DFT results

Formula  Space group  Functional  Remark  Result
Be2 Mg1 Se3  Cc  optB86b-vdW  -  hole effective mass (harmonic mean over directions) 0.469 m_e
Ag1 K1 S2 Zn1  P2/c  LDA  -  hole effective mass (harmonic mean over directions) 0.484 m_e
AlInSi2O7  C2  TASK  doubtful  hole effective mass (harmonic mean over directions) 1.778 m_e
Zn5Se3Te2  R3m  PBEsol  -  hole effective mass (harmonic mean over directions) 0.195 m_e; G_VRH 26.43 GPa; Hill-averaged Young's modulus 68.78 GPa; elastic constant C11 98.60 GPa; elastic constant C12 39.14 GPa
ordered In₀.₂Al₀.₈P  I-4  PBEsol  -  hole effective mass (harmonic mean over directions) 0.319 m_e; G_VRH 42.75 GPa; Hill-averaged Young's modulus 109.4 GPa; elastic constant C11 130.7 GPa; elastic constant C12 53.78 GPa
ordered Hg₀.₂Mg₀.₈S  I-4m2  rev-vdW-DF2  -  hole effective mass (harmonic mean over directions) 0.704 m_e
ordered RaZr₀.₅Ti₀.₅O₃  Fm-3m  M11-L  doubtful  hole effective mass (harmonic mean over directions) 1.440 m_e
W2MoS5Te  P3m1  PBEsol+SOC  doubtful: the gap is so narrow that the bands may be inverted  hole effective mass (harmonic mean over directions) 0.972 m_e
ordered Ba₀.₅Sr₀.₅SnN₂  I-4  r2SCAN  -  hole effective mass (harmonic mean over directions) 1.111 m_e; highest Γ-point phonon frequency of the simulation cell 675.9 1/cm
Ag1 S1 Sb1  C2/m  HSE06  doubtful: the gap is so narrow that the bands may be inverted  hole effective mass (harmonic mean over directions) 0.537 m_e
Be1 Hg1 S2  P-4m2  PBEsol  -  hole effective mass (harmonic mean over directions) 0.296 m_e; G_VRH 30.86 GPa; Hill-averaged Young's modulus 81.60 GPa; elastic constant C11 118.5 GPa; elastic constant C12 38.62 GPa
Ir1 Na1 S2  P-3m1  r2SCAN  -  hole effective mass (harmonic mean over directions) 0.910 m_e